According to DFT (PBEsol), rhombohedral Zn3Hg2S2Te3 (R3m) has a bulk modulus of 52 GPa.

According to DFT (r2SCAN), monoclinic ordered Si0.75Ge0.25 (C2/m) has a formation energy of 0.0 eV per atom.